Formula & Symmetry & Case & Functional & Enthalpy of formation [eV atom⁻¹] \\
\hline
Sb$_4$SeTe$_5$ & P2/m, no. 10 & 2D sheet, 1-layer & PBE+D3(BJ) & -0.1 \\